Calculated properties

Mg$_7$V$_5$O$_{12}$ [Cm]; r2SCAN+U; max. atomic moment: 2.20 μ_B; μ_0M_s: 0.00 T; energy of the lowest non-ferromagnetic order relative to the ferromagnetic state: -212 meV per magnetic atom